Computed values

## RaSrTe₂ (space group R3̄m, no. 166)
r²SCAN shifted to the HSE06 gap + spin-orbit coupling results
refractive index at long wavelengths: 2.31
electronic permittivity: 5.34
refractive index at 589 nm: 2.50
birefringence at long wavelengths: 0.012
birefringence at 589 nm: 0.023
onset of direct absorption at 1 per μm: 2.69 eV